{"compound": "orthorhombic PuRu2Si2", "space_group": "Fmmm", "system": "+3.6% (001) biaxial strain", "method": "PBEsol", "remark": "not the ground state", "maximum first-shell bond length around plutonium [Å]": 3.252, "perpendicular strain ε⊥ along the (001) normal [%]": -2.905}